gaseous Ir(acac)(cod), name: (acetylacetonato)(1,5-cyclooctadiene)iridium
functional: ωB97M-V without VV10//ωB97X-D3(BJ)
remark: not checked against measurements
mean static electronic polarizability ⟨α⟩: 29.2 Å³

gaseous SrI, name: strontium monoiodide
functional: ωB97M-V without VV10//ωB97X-D3(BJ)
remark: not checked against measurements
mean static electronic polarizability ⟨α⟩: 26.9 Å³

gaseous SiEt2, name: diethylsilicon
functional: ωB97M-V without VV10//ωB97X-D3(BJ)
remark: not checked against measurements
mean static electronic polarizability ⟨α⟩: 13.0 Å³

gaseous SbPhCl2, name: dichloro(phenyl)antimony
functional: ωB97M-V without VV10//ωB97X-D3(BJ)
remark: not checked against measurements
mean static electronic polarizability ⟨α⟩: 20.7 Å³

gaseous InCpMe, name: (cyclopentadienyl)(methyl)indium
functional: ωB97M-V without VV10//ωB97X-D3(BJ)
remark: not checked against measurements
mean static electronic polarizability ⟨α⟩: 17.6 Å³

gaseous CoH2, name: cobalt dihydride
functional: ωB97M-V without VV10//ωB97X-D3(BJ)
remark: not checked against measurements
mean static electronic polarizability ⟨α⟩: 4.86 Å³

gaseous ZnCl(hfac), name: chloro(hexafluoroacetylacetonato)zinc
functional: ωB97M-V without VV10//ωB97X-D3(BJ)
remark: not checked against measurements
mean static electronic polarizability ⟨α⟩: 16.3 Å³

gaseous ScI, name: scandium monoiodide
functional: ωB97M-V without VV10//ωB97X-D3(BJ)
remark: not checked against measurements; a ground state's spin is unsure
mean static electronic polarizability ⟨α⟩: 20.9 Å³

gaseous Co(C2H4)2, name: bis(ethylene)cobalt
functional: ωB97M-V without VV10//ωB97X-D3(BJ)
remark: not checked against measurements; spin-contaminated
mean static electronic polarizability ⟨α⟩: 13.3 Å³

gaseous SeMe, name: methylselenium
functional: ωB97M-V without VV10//ωB97X-D3(BJ)
remark: not checked against measurements
mean static electronic polarizability ⟨α⟩: 6.24 Å³

gaseous MnH(CO)4, name: tetracarbonylhydridomanganese
functional: ωB97M-V without VV10//ωB97X-D3(BJ)
remark: not checked against measurements
mean static electronic polarizability ⟨α⟩: 13.5 Å³

gaseous Co(SiH3)(CO)4, name: tetracarbonyl(silyl)cobalt
functional: ωB97M-V without VV10//ωB97X-D3(BJ)
remark: not checked against measurements
mean static electronic polarizability ⟨α⟩: 17.2 Å³

gaseous Nb(NMe2), name: (dimethylamido)niobium
functional: ωB97M-V without VV10//ωB97X-D3(BJ)
remark: not checked against measurements
mean static electronic polarizability ⟨α⟩: 19.4 Å³

gaseous SiHFCl, name: chlorofluorosilyl radical
functional: ωB97M-V without VV10//ωB97X-D3(BJ)
remark: not checked against measurements
mean static electronic polarizability ⟨α⟩: 6.41 Å³

gaseous RhCp(NCMe), name: (acetonitrile)(cyclopentadienyl)rhodium
functional: ωB97M-V without VV10//ωB97X-D3(BJ)
remark: not checked against measurements
mean static electronic polarizability ⟨α⟩: 19.6 Å³

gaseous SFBr, name: bromofluorosulfur
functional: ωB97M-V without VV10//ωB97X-D3(BJ)
remark: not checked against measurements
mean static electronic polarizability ⟨α⟩: 6.68 Å³

gaseous TeOF, name: fluorooxotellurium
functional: ωB97M-V without VV10//ωB97X-D3(BJ)
remark: not checked against measurements
mean static electronic polarizability ⟨α⟩: 5.93 Å³

gaseous Rh(MeCp)(C4H6), name: (butadiene)(methylcyclopentadienyl)rhodium
functional: ωB97M-V without VV10//ωB97X-D3(BJ)
remark: not checked against measurements
mean static electronic polarizability ⟨α⟩: 21.6 Å³

gaseous W(OH), name: hydroxotungsten
functional: ωB97M-V without VV10//ωB97X-D3(BJ)
remark: not checked against measurements; a ground state's spin is unsure
mean static electronic polarizability ⟨α⟩: 11.0 Å³

gaseous GaH3(PMe3), name: trihydrido(trimethylphosphine)gallium
functional: ωB97M-V without VV10//ωB97X-D3(BJ)
remark: not checked against measurements
mean static electronic polarizability ⟨α⟩: 15.2 Å³

gaseous AsBr2, name: arsenic dibromide
functional: ωB97M-V without VV10//ωB97X-D3(BJ)
remark: not checked against measurements
mean static electronic polarizability ⟨α⟩: 11.4 Å³

gaseous InMe(SMe), name: (methanethiolato)(methyl)indium
functional: ωB97M-V without VV10//ωB97X-D3(BJ)
remark: not checked against measurements
mean static electronic polarizability ⟨α⟩: 14.7 Å³

gaseous Hf(tBu)(OMe)3, name: (tert-butyl)trimethoxohafnium
functional: ωB97M-V without VV10//ωB97X-D3(BJ)
remark: not checked against measurements
mean static electronic polarizability ⟨α⟩: 21.8 Å³

gaseous AsH2(NEtMe), name: (ethylmethylamino)arsine
functional: ωB97M-V without VV10//ωB97X-D3(BJ)
remark: not checked against measurements
mean static electronic polarizability ⟨α⟩: 11.9 Å³

gaseous GeHMe3, name: trimethylgermane
functional: ωB97M-V without VV10//ωB97X-D3(BJ)
remark: not checked against measurements
mean static electronic polarizability ⟨α⟩: 10.6 Å³

gaseous SiMe3(tBu), name: (tert-butyl)trimethylsilane
functional: ωB97M-V without VV10//ωB97X-D3(BJ)
remark: not checked against measurements
mean static electronic polarizability ⟨α⟩: 16.9 Å³

gaseous LuOF, name: fluorooxolutetium
functional: ωB97M-V without VV10//ωB97X-D3(BJ)
remark: not checked against measurements
mean static electronic polarizability ⟨α⟩: 5.46 Å³

gaseous YCl2Br, name: bromodichloroyttrium
functional: ωB97M-V without VV10//ωB97X-D3(BJ)
remark: not checked against measurements
mean static electronic polarizability ⟨α⟩: 12.9 Å³

gaseous Si(allyl)(OMe)3, name: (allyl)trimethoxysilane
functional: ωB97M-V without VV10//ωB97X-D3(BJ)
remark: not checked against measurements
mean static electronic polarizability ⟨α⟩: 16.3 Å³

gaseous BiCl2, name: bismuth dichloride
functional: ωB97M-V without VV10//ωB97X-D3(BJ)
remark: not checked against measurements
mean static electronic polarizability ⟨α⟩: 11.0 Å³

gaseous GaMe(SH), name: methyl(sulfanyl)gallium
functional: ωB97M-V without VV10//ωB97X-D3(BJ)
remark: not checked against measurements
mean static electronic polarizability ⟨α⟩: 10.9 Å³

gaseous CS2, name: carbon disulfide
functional: ωB97M-V without VV10//ωB97X-D3(BJ)
remark: not checked against measurements
mean static electronic polarizability ⟨α⟩: 8.36 Å³